Within DFT (r2SCAN), NaSrScF6 (P-31c) is found to have an EFG V_zz (F) of 2.61 ×10²¹ V/m² and a F-site field-gradient asymmetry parameter of 0.62.
Within DFT (r2SCAN), Ce2SbO2 (I4/mmm) is found to have an EFG V_zz (Sb) of -15.8 ×10²¹ V/m², a Sb-site field-gradient asymmetry parameter of 0.90, a magnitude of C_Q(Sb) of 207 MHz, a maximum antimony nuclear quadrupole resonance (NQR) frequency of 55.6 MHz, an EFG V_zz (O) of 0.45 ×10²¹ V/m² and an O-site field-gradient asymmetry parameter of 0.48.
Sr2PdZnGa2 (Ibam) was studied in DFT (r2SCAN), where its EFG V_zz (Ga) equals 1.35 ×10²¹ V/m², its Ga-site field-gradient asymmetry parameter equals 0.61, its magnitude of C_Q(Ga) equals 5.57 MHz and its maximum gallium nuclear quadrupole resonance (NQR) frequency equals 2.95 MHz.
Within DFT (r2SCAN), Nb4Zn (Fmmm) is found to have an EFG V_zz (Zn) of -5.96 ×10²¹ V/m², a Zn-site field-gradient asymmetry parameter of 0.41, a magnitude of C_Q(Zn) of 17.6 MHz and a maximum zinc nuclear quadrupole resonance (NQR) frequency of 5.11 MHz.
Within DFT (r2SCAN), Sr6Sn2Ge (P-62m) is found to have an EFG V_zz (Sn) of 3.72 ×10²¹ V/m², a Sn-site field-gradient asymmetry parameter of 0.00, an EFG V_zz (Ge) of -7.04 ×10²¹ V/m², a Ge-site field-gradient asymmetry parameter of 0.00, a magnitude of C_Q(Ge) of 33.4 MHz and a maximum germanium nuclear quadrupole resonance (NQR) frequency of 5.56 MHz.
Within DFT (r2SCAN), NbVW (P4/nmm) is found to have an EFG V_zz (Nb) of 0.22 ×10²¹ V/m², a Nb-site field-gradient asymmetry parameter of 0.00, a magnitude of C_Q(Nb) of 1.73 MHz, a maximum niobium nuclear quadrupole resonance (NQR) frequency of 0.289 MHz, an EFG V_zz (V) of -1.09 ×10²¹ V/m² and a V-site field-gradient asymmetry parameter of 0.00.
Within DFT (r2SCAN), LaMgMnSi2 (I-4m2) is found to have an EFG V_zz (Si) of 2.93 ×10²¹ V/m² and a Si-site field-gradient asymmetry parameter of 0.10.
Within DFT (r2SCAN), Sc2RhPd (P4/mmm) is found to have an EFG V_zz (Pd) of 0.26 ×10²¹ V/m², a Pd-site field-gradient asymmetry parameter of 0.00, a magnitude of C_Q(Pd) of 4.16 MHz and a maximum palladium nuclear quadrupole resonance (NQR) frequency of 1.25 MHz.